Computed values

r2SCAN+rVV10 gives Gd2MgSb4 (space group P-4m2) a net magnetization of 0.00 μ_B/atom.
r2SCANh gives RbLiHfO3 (space group C2/m) a net magnetization of 0.00 μ_B/atom.